Calculated properties

With r²SCAN, we obtain for tetragonal Y$_{2}$Cu$_{3}$Ga$_{4}$Al in No. 115 (remark: metallic, and in good metals electrons carry most of the heat) a bulk/shear modulus ratio of 1.91, a P-wave velocity V$_{P}$ of 5.13 km/s, a shear sound velocity of 2.85 km/s, a Debye sound velocity v$_{D}$ of 3.18 km/s, a T$_{D}$ of 367 K and a lower limit of lattice thermal conductivity of 0.91 W/m·K.